* SiO2 (amorphous, surface OH: 4.1 nm⁻²), gain peak (mostly the umbrella of CH3 bonded to Si) in the infrared difference spectrum (after less before, reacting groups only, field normal to the surface, 20 cm-1 line width) of the step O-H* + SiMe3(OEt) → O-SiMe2(OEt)* + CH4, 1.5 nm² surface cell: r²SCAN+rVV10 (remark: such values missed their lab check in r2SCAN+rVV10; one small patch, and a learned potential made the glass; the product may have lower forms) vibrational frequency in the harmonic approximation 1283 cm^-1